First-principles data

PBEsol predicts that a lead-on-copper substitution in CuF₆K₂Ni (space group I4/mmm, No. 139) (1 in 4) (remark: doubtful) has an a-axis lattice constant of 5.808 Å, a c of 8.135 Å, an average bond length at the dopant site (6 nearest neighbors) of 2.320 Å and a relative change in volume per atom of 7.780 %.
PBEsol predicts that Cr substituting for Si in A15 Mo3Si (space group Pm-3n) (1 in 8) has a near-Fermi-level density of states (DOS, window half-width ≈ 0.4 eV) of 0.573 states/eV per atom, a spin polarization near the Fermi level of 5.60 %, a net spin magnetization integrated over the cell of 2.095 μ_B and a maximum spin magnetic moment on a single atom of 1.598 μ_B.
PBEsol gives C₅Ti₂VZr₂ (space group R3̄m, No. 166) a near-Fermi-level density of states (DOS, window half-width ≈ 0.4 eV) of 0.267 states/eV per atom.
HSE06 gives Ca3MgLa2Pt4 (space group C222) a near-Fermi-level density of states (DOS, window half-width ≈ 0.4 eV) of 0.466 states/eV per atom.
PBEsol predicts that K2Pd3Te4 (space group Fmmm) (remark: without LO-TO splitting) has a highest Γ-point phonon frequency of 220 cm^-1.
r²SCAN+D3(BJ) gives an atomically thin sheet of S₄SnZr (space group C2/m, No. 12) (1 layer) a cleavage energy of 0.3 J/m^2.
HSE06 predicts that the Ru₅Sc₄Zr(110) surface (space group P4/mmm, No. 123) (6.8 Å film) has a near-Fermi-level density of states (DOS, window half-width ≈ 0.2 eV) of 0.690 states/eV per atom.
rVV10 predicts that a neutral sulfur-on-gallium antisite defect (next to 1 In and 3 S) in Ga₂In₆SSe₇ (space group P3m1, No. 156) (48-atom cell, from the pure elements) has a formation enthalpy of 1.4 eV.
r2SCAN gives HfNiCuIn (space group P-3m1) an a-axis lattice constant of 4.314 Å and a c of 7.967 Å.
HSE06 predicts that a tellurium-on-sulfur substitution in Pd₃S₂Sn₂ (space group I2₁3, No. 199) (1 in 8) has a near-Fermi-level density of states (DOS, window half-width ≈ 0.4 eV) of 0.265 states/eV per atom.
HSE06 gives the (11-20) surface of KLiS (space group P63/mmc) (6.2 Å film) a calculated direct band gap of 3.089 eV.
HSEsol predicts that LaAuGa2Al4 (space group P4/mmm) has an elastic constant C33 of 153.9 GPa, an elastic constant C44 of 63.68 GPa and a Poisson's ratio from the Hill-averaged bulk and shear moduli of 0.298.
HSE06 gives Sr2ZnPAs (space group Cmc21) (remark: doubtful: it includes the strain energy of another functional's geometry) an E_f of -1.1 eV per atom.
PBEsol gives a (100)-oriented film of B₂La₃N₄ (about 7 Å thick, with Ce for the outermost La) a net magnetization of 0.0 μ_B/atom.
r2SCAN gives a (101) film of TaCu (about 10 Å thick ({221} on the underlying cubic axes), with Ni for the outermost Cu) a work function Φ of 4.6 eV.
AM05 gives a neutral aluminum-on-lanthanum antisite defect in Al₃La₂Pd₄Si (space group P4̄m2, No. 115) (30-atom cell, from the pure elements) (remark: doubtful: it includes the strain energy of another functional's geometry) a formation enthalpy of 3.1 eV.
r²SCAN+D3(BJ)-ATM gives Ca₃Mg₄ (space group P6₃/m, No. 176) a near-Fermi-level density of states (DOS, window half-width ≈ 0.4 eV) of 0.730 states/eV per atom.
TASK gives an atomically thin sheet of Hf₃S₂Se₆Ti (space group C2, No. 5) (1 layer) an E_vac − E_CBM of 5.1 eV.
r2SCAN predicts that the Sc₃Zr(110) surface (space group P4/mmm, No. 123) (4.5 Å film) has a mean nearest-neighbour distance of 2.992 Å, a slab thickness d between the centres of the outermost atoms of 2.127 Å and a smallest interatomic separation of 2.975 Å.
r²SCAN+rVV10 predicts that a sulfur-on-fluorine substitution (site 3 of 3) in F₈Ge₂Sn (space group C2/m, No. 12) (1 in 24) has an a-axis lattice constant of 9.337 Å, a cell length b of 7.112 Å, a c of 5.155 Å, an average bond length at the dopant site (2 nearest neighbors) of 2.351 Å and a relative change in volume per atom of 0.191 %.
MACE-MPA-0+D3(BJ) (machine-learned potential) gives GaHg₂NaO₄ (space group I4̄2m, No. 121) a GH of 15.93 GPa, a VRH Young's modulus of 44.59 GPa, an elastic constant C11 of 95.65 GPa, an elastic constant C12 of 67.09 GPa, an elastic constant C13 of 70.00 GPa and an elastic constant C33 of 72.93 GPa.
MACE-MPA-0 (machine-learned potential) predicts that Ag₆CsRbS₄ (space group C2/m, No. 12) has an incompressibility of 14 GPa.
rev-vdW-DF2 gives Nb₂Pt₃ (space group Immm, No. 71) a near-Fermi-level density of states (DOS, window half-width ≈ 0.2 eV) of 0.594 states/eV per atom.
WC gives neutral interstitial carbon in Ag₄CaY₃ (space group P4/mmm, No. 123) (32-atom cell, from the pure elements) (remark: doubtful: it includes the strain energy of another functional's geometry) a formation enthalpy of 0.7 eV.